1. acidic Sn–N hydrolysis of Sn(OH)3-NHSn(OH)3 (oxidized Sn nitride surface cluster) with H3O⁺(aq), extra explicit H2O: 3, etchant: 1 mol/L, reaction type: hydrolysis: LC-ωPBE-D3(BJ)/SMD//B3LYP-D4 (remark: this method missed its lab check; no saddle was found, so a constrained structure stands in for it; includes the metal's uptake of water; the metal may hold too few waters; forms with a further bridge, which can be much lower, were left out) Gibbs free energy of activation for Sn–N bond cleavage at 25 °C relative to the separated reactants -37.6 kJ/mol